Simulation summary

crystal	system	functional	remark	result
N_O-F complex near the a-Al$_2$O$_3$/a-InGaZnO$_4$ interface	6.5 Å into the amorphous InGaZnO4 from interface 1	HSE06	one site in one model	net spin moment (charge state 0) 0.00 μB
O vacancy with added 2 H near the interface of SiO2 on the polar faces of 4H-SiC	0.9 Å into the amorphous SiO2 from interface 1, the Si face, (0001), of 4H-SiC against SiO2	HSE06	one site in one model	net spin moment (charge state +1) 1 μB; largest Hirshfeld spin of one atom, on Si (charge state +1) 0.47 μB
Bi_S point defect in suspended monolayer 2H-MoS$_2$	-	HSE06	such sites, shapes and spins missed their lab check	net spin moment (charge +1) 2 μB; distance from the Bi atom to its nearest neighbour, Mo (charge +1) 2.92 Å; Bader charge of the Bi atom (charge +1) 0.55 e; net spin moment (charge 0) 1 μB; distance from the Bi atom to its nearest neighbour, Mo (charge 0) 2.84 Å; Bader charge of the Bi atom (charge 0) 0.40 e
a Si dangling bond (backed by one Ge, one O and one Si) with As in place of the Si near the interface of HfO2/SiO2 on Si0.75Ge0.25(001) strained to Si	0.6 Å into the Si0.75Ge0.25 from interface 1, the upper (001) face of Si0.75Ge0.25 against SiO2	HSE06	one site in one model	net spin moment (charge state 0) 0.00 μB; length of the As atom's shortest bond, to O (charge state 0) 1.828 Å; intrinsic atomic orbital (IAO) charge of the As atom (charge state 0) 0.40 e
interstitial H near the Al$_2$O$_3$/GaN(0001) interface	5.1 Å into the amorphous Al2O3 from interface 1, the Ga face, (0001), of GaN against Al2O3, bonded to 1 O at charge +1, bonded to 1 Al at charge -1	HSE06	one site in one model	net spin moment (charge state -1) 0.00 μB; length of the H atom's shortest bond, to Al (charge state -1) 1.623 Å; intrinsic atomic orbital (IAO) charge of the H atom (charge state -1) -0.27 e
H interstitial near the amorphous Al$_2$O$_3$/amorphous InGa$_3$Zn$_2$O$_8$ interface	4.0 Å into the amorphous InGa3Zn2O8 from interface 1, bonded to 1 O at charge +1, bonded to 1 Ga + 1 Zn at charge -1	HSE06	one site in one model	net spin moment (charge state 0) 1 μB; length of the H atom's shortest bond, to Ga (charge state 0) 1.681 Å; intrinsic atomic orbital (IAO) charge of the H atom (charge state 0) -0.32 e; largest Hirshfeld spin of one atom, on O (charge state 0) 0.84 μB
single NO molecule on free-standing 1L h-BN with a triangular N-centred four-atom vacancy whose 6 edge atoms are replaced by O	in its physisorption well on the way out	HSE06-D3(BJ) on r²SCAN+rVV10 geometries	-	net spin moment 1 μB; calculated gap between the filled and empty levels at Γ (in a periodic sheet of 68 atoms) 2.78 eV
Re_Mo–V_Se complex in free-standing monolayer 2H-MoSe$_2$	-	HSE06	such sites, shapes and spins missed their lab check	net spin moment (charge +1) 0.0 μB; distance from the Re atom to its nearest neighbour, Se (charge +1) 2.45 Å; Bader charge of the Re atom (charge +1) 0.48 e; net spin moment (charge 0) 1 μB; distance from the Re atom to its nearest neighbour, Se (charge 0) 2.46 Å; Bader charge of the Re atom (charge 0) 0.52 e
N vacancy close to the Si$_3$N$_4$/GaN interface for the two polar orientations of GaN	3.3 Å into the GaN from interface 2, the N face, (000-1), of GaN against Si3N4, at a site bonded to 4 Ga	HSE06	one site in one model	net spin moment (charge state 0) 1 μB; shortest distance across the vacancy, Ga-Ga (charge state 0) 2.97 Å; largest Hirshfeld spin of one atom, on Ga (charge state 0) 0.28 μB
interstitial H near the interface of amorphous Al2O3 on amorphous InGaZn4O7	4.4 Å into the amorphous InGaZn4O7 from interface 2, bonded to 1 O at charge +1, bonded to 1 In + 1 Zn at charge -1	HSE06	one site in one model	net spin moment (charge state +1) 0.00 μB; length of the H atom's shortest bond, to O (charge state +1) 0.981 Å; intrinsic atomic orbital (IAO) charge of the H atom (charge state +1) 0.33 e
Sb_W point defect in suspended monolayer 2H-WS$_2$	-	HSE06	such sites, shapes and spins missed their lab check	net spin moment (charge +1) 2 μB; distance from the Sb atom to its nearest neighbour, S (charge +1) 2.49 Å; Bader charge of the Sb atom (charge +1) 1.59 e; net spin moment (charge 0) 1 μB; distance from the Sb atom to its nearest neighbour, S (charge 0) 2.48 Å; Bader charge of the Sb atom (charge 0) 1.56 e
near-interfacial V_O in an amorphous HfO$_2$/SiO$_2$ bilayer, both layers amorphous	5.5 Å into the amorphous HfO2 from interface 1, at a site bonded to 3 Hf	HSE06	one site in one model	net spin moment (charge state +2) 0.00 μB; shortest distance across the vacancy, Hf-Hf (charge state +2) 3.24 Å
an adatom of O on free-standing monolayer WSe2 (2H) under 4% biaxial tension	-	HSE06	the same atoms are lower as another defect; such sites, shapes and spins missed their lab check	net spin moment (charge +1) 1 μB; distance from the O atom to its nearest neighbour, Se (charge +1) 1.75 Å; height of the O atom above the sheet's outer atomic plane (charge +1) 0.12 Å; Bader charge of the O atom (charge +1) -1.11 e; net spin moment (charge 0) 0.0 μB; distance from the O atom to its nearest neighbour, Se (charge 0) 1.64 Å
interstitial La atom in a-SiOₓ (x = 1.5)	charge +1, mean over cells' lowest sites	r²SCAN	the glass is a bond-switching model	net spin moment 0 μB
an O vacancy with added 2 H near the interface of amorphous HfO2 on amorphous In3GaZn2O8	0.5 Å into the amorphous In3GaZn2O8 from interface 2	HSE06	one site in one model; the passivant doesn't stay bonded at the defect; the defect moves or rebonds away from this site; its depth differs with its charge	net spin moment (charge state +4) 0.00 μB
an O vacancy near the interface of amorphous SiO2 on amorphous InGaZnO4 (model 2)	2.9 Å into the amorphous SiO2 from interface 1, at a site bonded to 2 Si	HSE06	one site in one model; the carrier is trapped on other atoms nearby	net spin moment (charge state 0) 0.00 μB; shortest distance across the vacancy, Si-Si (charge state 0) 6.06 Å
O vacancy near the interface of a HfO$_2$ and SiO$_2$ bilayer on Si(110), HfO$_2$ outermost	0.6 Å into the amorphous SiO2 from interface 2, the first interface of SiO2 with HfO2, at a site bonded to 2 Hf + 1 Si	HSE06	one site in one model	net spin moment (charge state +1) 1 μB; shortest distance across the vacancy, Si-Hf (charge state +1) 3.58 Å; largest Hirshfeld spin of one atom, on Hf (charge state +1) 0.31 μB
Ge_Ga-H complex near the a-HfO$_2$/a-InGa$_3$Zn$_2$O$_8$ interface	3.3 Å into the amorphous InGa3Zn2O8 from interface 1	HSE06	one site in one model	net spin moment (charge state +2) 0.00 μB
Si dangling bond (backed by three N) with added S near the interface of SiO2 on Si3N4	2.0 Å into the amorphous Si3N4 from interface 1	HSE06	one site in one model	net spin moment (charge state 0) 1 μB; length of the S atom's shortest bond, to Si (charge state 0) 2.097 Å; intrinsic atomic orbital (IAO) charge of the S atom (charge state 0) -0.26 e; largest Hirshfeld spin of one atom, on S (charge state 0) 0.71 μB
vacancy of Se beside a vacancy of Se across the layer in free-standing monolayer GeSe (puckered)	-	HSE06	the same atoms are lower as another defect; such sites, shapes and spins missed their lab check	net spin moment (charge +2) 0.0 μB; net spin moment (charge +1) 1 μB; net spin moment (charge 0) 0.0 μB; net spin moment (charge -1) 1 μB; net spin moment (charge -2) 0.0 μB
oxygen vacancy near the interface of germanium (001) with GeO$_2$	4.9 Å into the amorphous GeO2 from interface 2, at a site bonded to 2 Ge	HSE06	one site in one model	net spin moment (charge state -1) 1 μB; shortest distance across the vacancy, Ge-Ge (charge state -1) 3.31 Å; largest Hirshfeld spin of one atom, on Ge (charge state -1) 0.39 μB
SiO$_2$ on (001)-oriented Si (structure model 3)	Si dangling bond (backed by three Si, a model of the Pb1 centre) near the interface, 1.1 Å into the Si from interface 1	HSE06	one site in one model	net spin moment (charge state +1) 0.00 μB; length of the Si atom's shortest bond, to Si (charge state +1) 2.269 Å; intrinsic atomic orbital (IAO) charge of the Si atom (charge state +1) 0.14 e
free-standing h-BN monolayer with one B vacancy and one Ar atom on its surface	in its physisorption well	RPBE-D3(0) on r²SCAN+rVV10 geometries	-	net spin moment 1 μB; size of the largest atomic moment that opposes the main one (in its PAW sphere) 0.43 μB; size of the largest atomic moment (in its PAW sphere) 0.53 μB
missing silicon atom near the interface of pseudomorphic Si$_{0.5}$Ge$_{0.5}$ on Si(001)	7.7 Å into the Si0.5Ge0.5 from interface 1, at a site bonded to 2 Ge + 2 Si	HSE06	one site in one model	net spin moment (charge state 0) 0.00 μB; shortest distance across the vacancy, Si-Ge (charge state 0) 2.83 Å
interstitial H near the interface of amorphous HfO2 on amorphous Al2O3	1.9 Å into the amorphous Al2O3 from interface 2, bonded to 1 O at charge +1, bonded to 2 Hf at charge -1	HSE06	one site in one model	net spin moment (charge state +1) 0.00 μB; length of the H atom's shortest bond, to O (charge state +1) 0.965 Å; intrinsic atomic orbital (IAO) charge of the H atom (charge state +1) 0.40 e
one O$_2$ molecule on free-standing nanoporous graphene (one C6 ring removed, 6 pore-edge C atoms replaced by N)	in its physisorption well	rev-vdW-DF2 on r²SCAN+rVV10 geometries	-	net spin moment 2 μB
interstitial Ca atom in a-SiOₓ (x = 1.5)	charge 0, mean over cells' lowest sites	r²SCAN	the glass is a bond-switching model; charge or spin leaves the guest in some cells	net spin moment 0 μB
Y atom adsorbed on the surface of a freestanding 1T-SnS$_2$ monolayer	-	HSE06	a carrier spreads over the cell; such sites, shapes and spins missed their lab check	net spin moment (charge 0) 1 μB; distance from the Y atom to its nearest neighbour, S (charge 0) 2.57 Å; height of the Y atom above the sheet's outer atomic plane (charge 0) 0.96 Å; Bader charge of the Y atom (charge 0) 1.86 e
O vacancy with added H near the amorphous HfO$_2$/amorphous InGaZn$_4$O$_7$ interface	1.8 Å into the amorphous InGaZn4O7 from interface 1	HSE06	one site in one model; the passivant doesn't stay bonded at the defect	net spin moment (charge state +2) 1 μB; length of the H atom's shortest bond, to O (charge state +2) 1.014 Å; intrinsic atomic orbital (IAO) charge of the H atom (charge state +2) 0.34 e; largest Hirshfeld spin of one atom, on In (charge state +2) 0.28 μB
near-interface V_N in a pseudomorphic Al$_{0.5}$Ga$_{0.5}$N/GaN(0001) heterostructure	1.0 Å into the Al0.5Ga0.5N from interface 1, the Ga face, (0001), of GaN against Al0.5Ga0.5N, at a site bonded to 1 Al + 3 Ga	HSE06	one site in one model	net spin moment (charge state 0) 1 μB; shortest distance across the vacancy, Ga-Ga (charge state 0) 2.92 Å; largest Hirshfeld spin of one atom, on Ga (charge state 0) 0.20 μB
substitutional Ge on the P site in freestanding single-layer black phosphorus	-	HSE06	such sites, shapes and spins missed their lab check	net spin moment (charge +1) 0.0 μB; distance from the Ge atom to its nearest neighbour, P (charge +1) 2.33 Å; Bader charge of the Ge atom (charge +1) 0.65 e; net spin moment (charge 0) 1 μB; distance from the Ge atom to its nearest neighbour, P (charge 0) 2.34 Å; Bader charge of the Ge atom (charge 0) 0.60 e
substitutional Ge on the Se site in freestanding 1T-PtSe$_2$ monolayer	-	HSE06	such sites, shapes and spins missed their lab check	net spin moment (charge -1) 1 μB; distance from the Ge atom to its nearest neighbour, Pt (charge -1) 2.45 Å; Bader charge of the Ge atom (charge -1) 0.76 e; net spin moment (charge -2) 0.0 μB; distance from the Ge atom to its nearest neighbour, Pt (charge -2) 2.53 Å; Bader charge of the Ge atom (charge -2) 0.66 e